r2SCAN+SOC predicts that SrPdP (No. 38) has a DOS within ~0.4 eV of E_F of 0.468 states/eV per atom. r2SCAN-L gives a hafnium atom occupying a zirconium lattice site (Hf(Zr)) (8-fold site) in Zr5Ga3 (No. 193) (1 out of 20) a DOS within ~0.4 eV of E_F of 0.920 states/eV per atom. HSE06 predicts that a tantalum atom occupying a zirconium lattice site (Ta(Zr)) (site 1 of 2) in Zr2WTi2C5 (No. 160) (1 out of 8) has a DOS within ~0.4 eV of E_F of 0.197 states/eV per atom. r2SCAN predicts that Re substituting for Mo in HfMoSb (I4/mmm) (10% Re) has a DOS within ~0.4 eV of E_F of 0.358 states/eV per atom. MVS gives a neutral niobium-on-rhodium antisite (Nb(Rh)) in NbRhP (No. 62) (24-atom simulation cell) a DOS within ~0.4 eV of E_F of 0.528 states/eV per atom. r2SCAN gives a lanthanum atom occupying a vanadium lattice site (La(V)) in A15 V3Au (No. 223) (1 out of 24) a DOS within ~0.4 eV of E_F of 1.239 states/eV per atom. HSE06 predicts that Hf substituting for Ti (6-fold site) in Ti4Cu2O (Fd-3m) (1 in 16) has a DOS within ~0.4 eV of E_F of 0.331 states/eV per atom, a spin polarisation of the electronic states near the Fermi level of -10.10 %, a total spin moment per cell of 10.35 Bohr magnetons and a largest single-site spin moment (m_max) of 0.516 Bohr magnetons. LDA gives a germanium atom occupying a sulfur lattice site (Ge(S)) (site 1 of 2) in tantalum disulfide (TaS2) (No. 166) (25% Ge-doped) a DOS within ~0.4 eV of E_F of 0.522 states/eV per atom. r2SCAN gives PtNiSn2 (No. 99) a DOS within ~0.4 eV of E_F of 0.348 states/eV per atom. PBEsol predicts that a copper atom occupying a nickel lattice site (Cu(Ni)) in orthorhombic nickel diselenide (1 out of 8) has a DOS within ~0.4 eV of E_F of 0.616 states/eV per atom. r2SCAN predicts that Sb3Te2Se2 (C2/m) has a DOS within ~0.4 eV of E_F of 0.368 states/eV per atom. r2SCAN predicts that a neutral H interstitial in Ti3WMo2B4 (Amm2) (30-atom cell) has a DOS within ~0.4 eV of E_F of 0.307 states/eV per atom. PBEsol gives a 2D sheet of ZrReSe4 a DOS within ~0.4 eV of E_F of 0.517 states/eV per atom. optPBE-vdW predicts that Cs2PdCuCl6 (No. 139) has a DOS within ~0.4 eV of E_F of 0.300 states/eV per atom. TM gives a nickel atom occupying a palladium lattice site (Ni(Pd)) in Y3Ir2Pd (No. 12) (1 out of 4) a DOS within ~0.4 eV of E_F of 0.473 states/eV per atom. HSE12s gives an arsenic atom occupying a niobium lattice site (As(Nb)) in D022 niobium trialuminide (11.1% As-doped) a DOS within ~0.4 eV of E_F of 0.160 states/eV per atom. r2SCAN predicts that Ti substituting for Zr in HfZr2NbN4 (P4/mmm) (1 in 8) has a DOS within ~0.4 eV of E_F of 0.328 states/eV per atom. HSE06 gives Sc5Ir3 (P63/mcm) a DOS within ~0.4 eV of E_F of 0.598 states/eV per atom. r2SCAN+D3(BJ)-ATM gives a selenium atom occupying a boron lattice site (Se(B)) in Ti4BN2 (No. 63) (1 out of 6) a DOS within ~0.4 eV of E_F of 0.408 states/eV per atom. LAK predicts that a platinum atom occupying an aluminum lattice site (Pt(Al)) in B2 nickel monoaluminide (1 out of 16) has a DOS within ~0.4 eV of E_F of 0.455 states/eV per atom. LDA gives the neutral hydrogen interstitial (H(i)) in Ca6MoO8 (No. 225) (30-atom simulation cell) (remark: doubtful: the run may have ended in a false, metastable or unconverged electronic or spin state) a DOS within ~0.4 eV of E_F of 0.474 states/eV per atom, a total spin moment per cell of 0.000 Bohr magnetons and a largest single-site spin moment (m_max) of 0.000 Bohr magnetons. PBEsol gives YPt2Al3 (No. 164) (remark: doubtful) a DOS within ~0.4 eV of E_F of 0.380 states/eV per atom. PBEsol gives a zirconium atom occupying a lanthanum lattice site (Zr(La)) in LaRuAsO (No. 129) (12.5% Zr-doped) a DOS within ~0.4 eV of E_F of 0.261 states/eV per atom. PBEsol gives ruthenium (Ru) a DOS within ~0.4 eV of E_F of 0.785 states/eV per atom. optPBE-vdW predicts that Ta2Pd9Ni (P4/mmm) has a DOS within ~0.4 eV of E_F of 0.662 states/eV per atom, a spin polarisation of the electronic states near the Fermi level of -26.74 % and a largest single-site spin moment (m_max) of 0.479 Bohr magnetons. r2SCAN predicts that a boron atom occupying a carbon lattice site (B(C)) (site 2 of 2) in Ti4AgC3 (No. 194) (16.7% B-doped) has a DOS within ~0.4 eV of E_F of 0.505 states/eV per atom. TM predicts that Ti3Nb2W2N7 (No. 156) has a DOS within ~0.4 eV of E_F of 0.370 states/eV per atom. SCAN gives a neutral vacant aluminum site (Va(Al)) (next to 12 Al, 1 Fe and 1 La) in LaFeAl11 (No. 2) (26-atom simulation cell) a DOS within ~0.4 eV of E_F of 0.443 states/eV per atom. TM gives a neutral Y vacancy (site 1 of 3) in Y5Hf3N8 (R-3m) (32-atom cell) a DOS within ~0.4 eV of E_F of 0.133 states/eV per atom. HSE03 gives Ba2AgO3 (No. 71) a DOS within ~0.4 eV of E_F of 0.098 states/eV per atom. PBEsol predicts that TiTa3Co7Cu (No. 156) has a DOS within ~0.4 eV of E_F of 1.335 states/eV per atom, a spin polarisation of the electronic states near the Fermi level of -8.74 % and a largest single-site spin moment (m_max) of 0.827 Bohr magnetons. PBEsol predicts that CoCu5 (Pm) has a DOS within ~0.4 eV of E_F of 0.653 states/eV per atom, a spin polarisation of the electronic states near the Fermi level of -44.45 %, a Hill shear modulus of 63.04 GPa, a VRH Young's modulus of 169.0 GPa, a largest single-site spin moment (m_max) of 1.425 Bohr magnetons and a Voigt-Reuss-Hill Poisson ratio ν_VRH of 0.340.